We ran HSE06@PBE on ordered Ge₀.₂₅Si₀.₇₅C in P3m1, No. 156 (+1.5% biaxial strain in the (0001) plane) and found that its calculated minimum vertical band gap is 4.291 eV.